rocksalt lutetium monotelluride (space group Fm-3m) by revPBE → calculated E_g 0.00 eV